Calculated properties

| crystal | symmetry | system | theory | remark | result |
|---|---|---|---|---|---|
| Ge(100)-(2×1):OH,H with one OH and one H per dimer and the OH groups aligned along one side of the row | - | reaction O-H* + AlMe2(OiPr) → O-AlMe(OiPr)* + CH4 (first ligand exchange), 1.28 nm² surface cell | r²SCAN+rVV10 | not checked against measurements | pre-reaction adsorption energy, negative when bound -1.94 eV; reaction energy after desorption of the gaseous product, relative to the separated reactants -2.07 eV; energy change from the separated reactants to the separated products, at the energetically preferred site found -2.72 eV; E_rxn with the gaseous product still adsorbed, relative to the separated reactants -2.28 eV; energy of desorption of the gaseous product 0.21 eV |
| amorphous In-Ga-Zn oxide (In:Ga:Zn = 4:1:1) | - | metal with a share of the trapped electrons at interstitial H (charge -1; with two electrons trapped on metals) | LAK on r²SCAN geometries | such values missed their lab check, which had only other elements; a learned potential made the glass; some sites may ionize in a larger cell; some sites aren't minima in HSE06; most sites include a lasting rearrangement of the glass; most sites are probably less stable than at charge +1 | mean magnitude of the ¹¹⁵In quadrupolar coupling constant C_Q over the 9 sites coordinated by 5 O 215 MHz |
| O vacancy with added S near the amorphous Al₂O₃/amorphous InGaZnO₄ interface | - | 0.7 Å from interface 2 on the amorphous InGaZnO₄ side | HSE06 hybrid DFT | one site in one model; the passivant doesn't stay bonded at the defect; its depth differs with its charge | IAO partial charge on S (charge state +4) 0.84 e |
| cubic diamond (C) | - | substitutional vanadium dopant, charge -1, spin 1, about Td symmetry, nucleus: C with 4 C at 1.52 to 1.54 Å, 5.06 Å from the atom with the most spin, mean of 12 alike | HSE06 hybrid DFT | - | principal ¹³C hyperfine coupling constant of smallest magnitude 0.44 MHz; intermediate-magnitude principal value of the ¹³C hyperfine tensor 0.56 MHz; ¹³C hyperfine principal value A_zz (largest in magnitude) 0.84 MHz; core spin-polarisation contribution to the ¹³C Fermi contact term 0.03 MHz |
| rock salt MgO | - | chromium incorporated on the magnesium sublattice (CrMg), charge +2, spin 1, about C2h symmetry, nucleus: O with 6 Mg at 2.09 to 2.12 Å, 3.62 Å from the atom with the most spin, mean of 4 alike | DD-PBE0 on HSE06 geometries | - | a_iso(¹⁷O) -0.19 MHz; uniaxial hyperfine constant b of the oxygen-17 nucleus (A∥ = a + 2b) -0.21 MHz; oxygen-17 quadrupole coupling constant (QCC) -0.08 MHz; spin-up minus spin-down electron count in the atom's Voronoi cell 0.000 electrons |
| Mg3Pt | P63cm | r2SCAN structure | PBEsol + Boltzmann transport with a constant relaxation time | the same calculation in r2SCAN missed its lab check on Hall coefficients for a constant mean free path; may not be converged | ordinary Hall coefficient for B ∥ a and ω_cτ ≪ 1 at 295 K (R_H < 0 for electrons) 3.20 ×10⁻¹⁰ m³/C; low-field ordinary Hall coeff. (295 K, B ∥ c, n-type negative) 0.805 ×10⁻¹⁰ m³/C; 295 K ordinary Hall coeff. (low field, avg. over directions, − for electrons, + for holes) 2.40 ×10⁻¹⁰ m³/C |
| a shorted capacitor of polar (Pca21) Hf0.5Zr0.5O2 (001) between W(110) electrodes | - | 8 cation planes thick, ordered alloy, bcc W strained to fit the film, abrupt single-domain model, polarization counted from cubic fluorite, with Mg in place of all the outermost cations and 1 O removed for each outermost cation at its top interface, polarized away from the top interface | LDA on r²SCAN+rVV10 geometries | the same calculation in HSE06 missed its lab check; the film became distorted at an interface | Schottky barrier for electrons Φ_Bn (P away from the contact) 2.28 eV; Φ_n (P pointing toward the interface) 1.59 eV; hole Schottky barrier height with polarization pointing away from the interface 1.73 eV; φ_Bp at the interface where P points from the film into the electrode 2.43 eV |
| amorphous gallium zinc oxide with an atomic Ga:Zn ratio of 1:5 | - | O atom (bonded to 1 Ga and 2 Zn; 3.20 Å from the defect) at an O vacancy with one H 2.1 Å away (charge -1; as H on metal; the missing O was bonded to 1 Ga and 2 Zn; the metals nearest to the vacant site are Ga at 1.4 Å, Zn at 1.7 Å, Zn at 1.7 Å, Zn at 2.9 Å and Ga at 3.2 Å) | r2SCAN meta-GGA | not checked against measurements; a learned potential made the glass; metals trap two of the electrons, and in HSE06 such forms are almost never as stable as charge +1; without the cell's charged background, about 0.2 eV higher per unit of positive charge; with the core hole its sign may differ | initial-state O 1s core-level binding energy shift relative to the O average in the defect-free film -0.10 eV; initial-state contribution to the O 1s binding energy shift, referenced to the same atom with no defect present 0.00 eV |
| CHCHCHCHC* → CHCCHCHC* + H*, Al/Cu-terminated η2-CuAl(001), axes b < c < a | - | - | optB88-vdW//rev-vdW-DF2 | the same calculation in rev-vdW-DF2 missed its lab check | reaction barrier measured from the adsorbed reactant 1.39 eV |
| bare Cu(111) | - | C atom (in CH3; bonded to 3 H, and to 3 Cu of the surface) of the adsorbed product of the step InMe3 → InMe2* + Me*, coverage 1.14 per nm² | PBEsol ΔSCF on r²SCAN+rVV10 geometries | its lab check passed, but had no case like this; the product may have lower forms | C 1s core-level binding energy relative to E_F (calibrated against one experimental peak) 283.74 eV |
| amorphous indium zinc oxide with an atomic In:Zn ratio of 2:1 | - | In atom (bonded to 5 O at 2.10 to 2.16 Å), quenched sample no. 7, free of defects | r2SCAN meta-GGA | such values missed their lab check, which had only other elements; a learned potential made the glass | ¹¹⁵In quadrupole coupling C_Q (eQV_zz/h) -128 MHz; η_Q 0.71 |
| Hf₀.₅Zr₀.₅O₂ on SiO₂/Si(001) | - | Si atom (bonded to 1 O at 1.65 Å and 3 Si at 2.37 to 2.49 Å; 1.3 Å from the defect's centre; 0.4 Å into the Si from the Si/SiO2 interface at the channel's upper face) at an O vacancy (charge 0; 0.1 Å into the amorphous SiO2 from the Si/SiO2 interface at the channel's upper face) in a stack | PBEsol ΔSCF on HSE06 geometries | atoms' shifts narrowly missed their lab check; one small model of the interface; the frozen core made Si's shifts 12% too large in test molecules | Si 2p XPS chemical shift from the mean binding energy inside the defect-free silicon 1.07 eV; initial-state contribution to the Si 2p core-level shift relative to the mean line position inside the defect-free Si 0.79 eV; total minus initial-state Si 2p binding energy shift, both relative to the interior average of the defect-free Si 0.28 eV |
| a shorted capacitor of wurtzite Al0.67Sc0.33N (0001) between Ti-ended TiN(111) electrodes | - | 8 cation planes thick, ordered alloy with zigzag chains of the rarer cation, rock-salt TiN strained to fit the film, abrupt single-domain model, with Pt in place of the metal of the electrode's first plane at its top interface, polarized toward the top interface | LDA on r²SCAN+rVV10 geometries | not checked against measurements; the electrode is strained by up to 5.6%; an electrode reconstructed | out-of-plane electric field in the film (negative when opposite to the polarization) 8.3 MV/cm |
| a-InGaZnO (In:Ga:Zn = 2:1:2) | - | O atom (bonded to 4 In; 3.98 Å from the defect) at interstitial H (charge -1; as a hydroxyl; nearest metals In at 2.6 Å, In at 2.7 Å, Ga at 2.7 Å, In at 2.8 Å and In at 3.0 Å) | r2SCAN meta-GGA | such values missed their lab check; a learned potential made the glass; it may ionize in a larger cell; metals trap two of the electrons, and in HSE06 such forms are almost never as stable as charge +1; includes a lasting rearrangement of the glass | nuclear quadrupole coupling constant C_Q of ¹⁷O -2.40 MHz; η_Q 0.71 |
| amorphous indium gallium oxide with an atomic In:Ga ratio of 1:1 | - | O atom (bonded to 2 In and 1 Ga; 2.30 Å from the defect) at an O vacancy holding one H (charge -1; as H on metal; the missing O was bonded to 1 In and 3 Ga; nearest metals In at 1.5 Å, Ga at 1.7 Å, Ga at 2.1 Å, Ga at 2.7 Å and Ga at 3.0 Å) | r2SCAN meta-GGA | such values missed their lab check; a learned potential made the glass; metals trap two of the electrons, and in HSE06 such forms are almost never as stable as charge +1; includes a lasting rearrangement of the glass | nuclear quadrupole coupling constant C_Q of ¹⁷O 4.13 MHz; η_Q 0.53 |
| SiCl₂SiCl₃–Cl bond-breaking step Si₂Cl₆* → SiCl₂SiCl₃* + Cl* on Si-terminated TaSi₂(10-12) with 6.5 CH₃O nm⁻² preadsorbed | - | surface cell area 1.53 nm² | RPBE//rev-vdW-DF2 | the surface itself rearranges; the barrier may be too low, as DFT didn't follow the whole path | E_TS relative to the gas-phase reactant 2.10 eV |
| trigonal NV₂ | P-31m | silicon interstitial (Siᵢ) | PBEsol on r²SCAN geometries | not checked against measurements | solution energy of Si relative to bulk Si 4.03 eV |
| adsorbed RhCl(CO)₂ on Rh(211) with preadsorbed CO at 7.5 per nm² | - | surface cell area 1.07 nm² | rev-vdW-DF2 | - | Bader charge on the adsorbate (net) -0.23 e; change in work function due to adsorption 0.24 eV; harmonic ν_max of the adsorbate 2035 cm^-1 |
| interstitial C near the interface of nitrided SiO2 on the polar faces of 4H-SiC | - | 0.6 Å into the amorphous SiO2 from interface 2, the C face, (000-1), of 4H-SiC against nitrided SiO2, bonded to 1 N + 1 O + 1 Si at charge +2, bonded to 1 N + 1 O + 2 Si at charge -2 | r2SCAN meta-GGA | one site in one model; shallow levels aren't counted; includes a wider rearrangement of the stack | equilibrium charge state for E_F = E_VBM of 4H-SiC 0.00 e; lowest-formation-energy charge state at the 4H-SiC conduction band minimum -1 e |
| the aqueous cleavage of the Si-C bond of Si(OH)3-CH2F (a cluster model of a low-k film, as made or after a plasma) by acid hydrolysis with H3O⁺ | - | 3 further explicit waters, etchant at 1 mol/L, associative path | ωB97M-V/SMD//B3LYP-D4 | this method missed its lab check; probably too high, as the hydronium must stay beside the bond | electronic part (gas phase) of the Gibbs activation barrier at 25 °C 105.5 kJ/mol; implicit solvation term in ΔG‡ (25 °C) 30.0 kJ/mol; ΔZPE term of the free-energy barrier ΔG‡ at 25 °C 1.4 kJ/mol; thermal enthalpy correction to ΔG‡ (excluding ZPE) at 25 °C -2.3 kJ/mol; entropic component of the activation free energy (−TΔS, 25 °C) 56.3 kJ/mol |
| monoclinic O₂Zr | - | carbon interstitial (Cᵢ), net magnetization 1 μB (q = -1), 0 μB (q = -2), metastable geometry for q = -2 | DD-r²SCAN | one charge is never the lowest (negative U); the host also self-traps holes; such values missed their lab check | emission FWHM at 0 K for hole capture in charge state -2 0.57 eV |
| wurtzite GaN alloyed with Be and Hf at 8.33% and 8.33% of the cation sites, respectively | - | fully relaxed, single Ga₄₀Be₄Hf₄N₄₈ SQS | r²SCAN+rVV10 | - | CN_eff(N) 4.0; average bond distance of N to its bonded neighbors 1.942 Å |
| a 4-atom Bi cluster on θ-TaN(0001), with a full layer of NH in the places of the next N | - | lowest heaped or upright form | DFT (PBEsol) | an idealized termination | min. d(Bi–Bi), intracluster 2.97 Å; distance to the nearest surface H atom 3.01 Å; total Bader charge of the cluster 0.04 e; net spin magnetisation of the cluster by Hirshfeld partitioning 0.0 Bohr magnetons; cluster–support adhesion energy, E_adh (gas-phase cluster fixed in the adsorbed geometry as reference, positive for binding) 0.26 eV |
| WSi2 | I4/mmm | Cd on W's site | r2SCAN meta-GGA | not checked against measurements; may not be converged with the cell's size | Cd impurity formation energy, referenced to bulk Cd and bulk W 5.07 eV |
| tetragonal PbTiO₃ (001) (space group P4mm) grown on SrO-terminated SrRuO₃(001) and capped by SrO-terminated SrMoO₃(001), in short circuit | - | 17 cation planes thick, ending in TiO2, cubic perovskite SrRuO3 and cubic perovskite SrMoO3 strained to fit the film, abrupt single-domain model, polarized away from the top interface | HSE06 band edges on the r²SCAN+rVV10 line-up | this method missed its lab check; carriers spilled into the film in r2SCAN+rVV10, so barriers and fields reflect a pinned band edge, not the interface | Schottky barrier for electrons Φ_Bn (P away from the contact) 1.28 eV; Φ_n (P pointing toward the interface) 0.08 eV; hole Schottky barrier height with polarization pointing away from the interface 1.60 eV; φ_Bp at the interface where P points from the film into the electrode 2.81 eV |
| monoclinic (P21/c) Hf0.25Zr0.75O2 with Gd on 6.25% of the cation sites and compensating vacancies on 1.56% of the O sites | - | stress-free, one quasi-random Zr23Hf7Gd2O63 cell | r²SCAN+rVV10 | - | mean atomic charge of Gd from Bader analysis 2.20 e; mean atomic charge of Zr from Bader analysis 2.68 e; mean atomic charge of Hf from Bader analysis 2.72 e; mean atomic charge of O from Bader analysis -1.35 e |
| cyclo[CH(SiI)CHCHCHCH](ads) → cyclo[CH(Si)CHCHCHCH](ads) + I(ads) on Si-terminated C49-phase TiSi₂(021) (axis convention a < c < b) | - | - | RPBE//rev-vdW-DF2 | not checked against measurements | energy change of the surface reaction, each species adsorbed on its own -0.56 eV |
| amorphous In-Ga-Zn oxide (In:Ga:Zn = 2:3:1) | - | In atom (bonded to 5 O; 2.60 Å from the defect) at an O vacancy with one H 2.5 Å away (charge -1; as H on metal; the missing O was bonded to 2 In, 1 Ga and 1 Zn; the metals nearest to the vacant site are In at 1.6 Å, Ga at 1.7 Å, Zn at 2.3 Å, In at 2.6 Å and In at 3.5 Å) | HSE06 on r²SCAN geometries | such values missed their lab check, which had only other elements; a learned potential made the glass; metals trap two of the electrons, and in HSE06 such forms are almost never as stable as charge +1 | ¹¹⁵In quadrupole coupling C_Q (eQV_zz/h) -220 MHz |
| tungstenite (S₂W) | P6₃/mmc | molybdenum–hydrogen complex (Mo_{W}–Hᵢ), 2H polytype, lattice fixed to experiment, defect charge +1, point group Cs | RPBE | - | mean separation of the defect's hydrogen atom from 3 neighbouring tungsten atoms 1.853 Å |
| cubic BN | - | silicon–hydrogen complex (Si_{B}–Hᵢ), charge +1, spin 1/2, about C3v symmetry, nucleus: H with 3 B at 1.60 Å, 1 Si at 1.63 Å and 3 N at 1.79 Å, part of the defect and with the most spin | PBEsol on HSE06 geometries | this charge is never the stable one | ¹H isotropic hyperfine coupling constant 1076 MHz; ¹H anisotropic hyperfine constant b (A∥ = a + 2b) 10.2 MHz; spin-up minus spin-down electron count in the atom's Voronoi cell 0.427 electrons |
| alpha-GaN | - | gold incorporated on the gallium sublattice (AuGa), charge -1, spin 1/2, about C3v symmetry, nucleus: Au with 4 N at 2.15 to 2.22 Å, part of the defect and with the most spin | r²SCAN on HSE06 geometries | transition-metal guests' couplings missed their lab check; the orbital term is left out, and may be large | isotropic part of the ¹⁹⁷Au hyperfine tensor -91.3 MHz; b(¹⁹⁷Au) (A_∥ = A_iso + 2b) 24.9 MHz |
| protonolysis reaction VOCl₃(g) + H₂O₂(g) → VO(OOH)Cl₂(g) + HCl(g) | - | - | ωB97X-D3(BJ) | - | distance between the V and Cl atoms of the reacting bond in the first reactant 2.12 Å; V–Cl Mayer bond order in the first reactant (reacting bond) 1.12; V partial charge in the first reactant (Hirshfeld scheme) 0.45 e; length of the reacting H–O bond in the second reactant 0.97 Å; Mayer's bond order for the reacting hydrogen-oxygen bond in the second-listed reactant 0.98 |